Calculated properties

CsCo2As2 [No. 139] by r²SCAN -> 3d-projected local density of states at the Fermi level per eV per cobalt atom 0.52, 4s-projected local density of states at the Fermi level per eV per arsenic atom 0.003, 4p-projected local density of states at the Fermi level per eV per arsenic atom 0.29
BaSrAs3 [No. 65] by r2SCAN+rVV10 -> 5d-projected local density of states at the Fermi level per eV per barium atom 0.26, 4d-projected local density of states at the Fermi level per eV per strontium atom 0.28, 4s-projected local density of states at the Fermi level per eV per arsenic atom 0.045, 4p-projected local density of states at the Fermi level per eV per arsenic atom 0.40